Calculated properties

When monoclinic WReSnSe6 in Cm (+2% (001) biaxial strain, out-of-plane dimension fixed) is calculated with PBE+D3(BJ), the average nearest-neighbor distance is 2.589 Å, the min. W–1NN distance is 2.546 Å and the d_max from W to its first coordination shell is 2.636 Å.